{"compound": "SiO2/Si0.75Ge0.25(001) strained to Si", "system": "Si dangling bond (backed by two Si and one Ge, a centre of the Pb family) with Sb in place of the Si near the interface, Si0.75Ge0.25 side of interface 1, d = 0.9 Å", "method": "HISS", "remark": "one site in one model; not checked against measurements", "passivation reaction energy (negative if exothermic) exchanging atoms with rhombohedral Sb and Si (Fermi level at mid-gap of Si0.75Ge0.25) [eV]": -1.00}